formula  space group  method  remark  E_form [eV/atom]
Zn8SeTe7  Pmm2  DFT (LDA)  doubtful: it includes the strain energy of another functional's geometry  -0.41